Compound  Symmetry  Case  Functional  Remark  Result
NiB4  R-3m  +2% (0001) biaxial strain  r2SCAN  -  a 2.961 Å; length of lattice vector c 14.78 Å; ρ 4.524 g/cc; mean NN distance 1.752 Å; distance from boron to the closest atom in its first coordination shell 1.681 Å; longest B bond length in the first coordination shell 2.096 Å
Y3AlN4  R3m  -  optPBE-vdW  -  computed minimum vertical band gap 2.231 eV
In3NO3  R-3m  -  PBEsol  without LO-TO splitting  highest-frequency Γ mode without LO–TO splitting 662 cm⁻¹
InGaTe5  Cmc2_1  -  HSE06+D3(BJ)  -  computed band gap 1.25 eV
Co2Zn2Ge  P-3m1  -2.4% [11-20] uniaxial strain  r2SCAN  -  a 3.951 Å; length of lattice vector c 4.962 Å; ρ 8.105 g/cc; mean NN distance 2.386 Å; distance from cobalt to the closest atom in its first coordination shell 2.324 Å; longest Co bond length in the first coordination shell 2.616 Å
BaAl2SiSe6  P1  +2.4% biaxial strain in (010), no Poisson relaxation  MACE-MPA-0 (machine-learned potential)  without LO-TO splitting  highest-frequency Γ mode without LO–TO splitting 401 cm⁻¹
ZrTi5O6  P-62m  -  MACE-MPA-0 (machine-learned potential)  -  θ_D from elastic constants 508.6 K
Ti2As  P-62m  -  PBEsol  -  atomic volume 15.6 Å^3/atom
Ag2CuAuGa8  I4/mmm  -  PBEsol  -  bulk elastic modulus 78 GPa
MoP2  C2/m  -  LDA  -  atomic volume 14.1 Å^3/atom
TiNi2  Cmcm  -  MACE-MPA-0 (machine-learned potential)  -  bulk elastic modulus 156 GPa
ZnSiAsP  I2_12_12_1  -  PBEsol  -  atomic volume 19.9 Å^3/atom
MgZrN2  R-3m  -  PBEsol  without LO-TO splitting  highest-frequency Γ mode without LO–TO splitting 627 cm⁻¹
Be2Si2PSb3  C2  -  PBEsol  -  lowest zone-centre optic mode frequency (negative when imaginary) 86.06 cm⁻¹
Zr2Ru3PdSi3  Amm2  -  PBEsol  -  near-Fermi-level density of states (DOS, window half-width ≈ 0.2 eV) 0.674 states/eV per atom; modulus of rigidity (Hill average) 77.80 GPa; Hill Young's modulus E_H 208.1 GPa; Poisson's ratio from the Hill-averaged bulk and shear moduli 0.338; speed of sound (longitudinal, polycrystalline) 6.158 km s⁻¹; v_t (polycrystal) 3.050 km s⁻¹
YPd  Cmcm  +2.4% uniaxial strain along [010]  r2SCAN  doubtful  E_strain 3.183 meV per atom